First-principles data

crystal & system & method & remark & thermodynamic charge-state transition energy (+4/+3) measured from the valence band top of amorphous InGaZnO$_4$ [eV] \\
\hline
V_O + 2 H near the a-SiO$_2$/a-InGaZnO$_4$ interface & at a depth of 5.6 Å in amorphous SiO$_2$ from interface 1 & r2SCAN meta-GGA & one site in one model; one charge is only metastable; the passivant doesn't stay bonded at the defect; includes a wider rearrangement of the stack; an unsure charge correction; its depth differs with its charge; the same calculation in HSE06 missed its lab check & 3.35 \\